Calculated properties

| crystal | method | cell volume per atom [A^3/atom] |
|---|---|---|
| 2H-gallium antimonide | PBEsol | 28.5 |